{"compound": "Sn2SbAsSTe4", "space_group": "C2/m", "method": "SOGGA", "remark": "doubtful: it includes the strain energy of another functional's geometry", "ΔE_mix vs. P3̄m1 Sn₂Sb₂STe₄ and P3̄m1 Sn₂As₂STe₄ [meV/atom]": 5.826}
{"compound": "Sn4Sb3AsS2Te8", "space_group": "Cm", "method": "LDA", "remark": "doubtful: it includes the strain energy of another functional's geometry", "ΔE_mix vs. P3̄m1 Sn₂Sb₂STe₄ and P3̄m1 Sn₂As₂STe₄ [meV/atom]": 2.855}